Simulation summary

With PBE0, we obtain for BeZnTe2 (beryllium zinc telluride) in Pmn21 a computed band gap of 3.35 eV.

Calculations on Hf5Ag intermetallic in P4/mmm with LDA yield a volume of 20.0 Å³ per atom.